Computed values

Within ωB97M-V/SMD//B3LYP-D4, the reaction of HF with SiF3–OSi(OH)3 (model compound for SiO2) that cleaves the Si–O linkage in aqueous solution (microsolvated with 1 extra H2O, 1 mol·L⁻¹ etchant, associative (via adduct)) (remark: this method missed its lab check; no saddle was found, so a constrained structure stands in for it) is found to have a Gibbs free energy of TS3 (Si-O bond cleavage) relative to the separated reactants at 25 °C of 36.9 kJ mol⁻¹. the breaking of the Sn-O bond by aqueous F⁻ in tin silicate modeled as the cluster SnF3-OSi(OH)3 (plus 3 explicit H2O, etchant conc. 1 M, route beginning with attachment of the incoming group to the metal) was studied in ωB97M-V/C-PCM//B3LYP-D4 (remark: this method missed its lab check; no saddle was found, so a constrained structure stands in for it; includes the metal's uptake of water; the metal may hold too few waters; forms with a further bridge, which can be much lower, were left out), where its Gibbs free energy of TS3 (Sn-O bond cleavage) relative to the separated reactants at 25 °C equals -115.5 kJ mol⁻¹.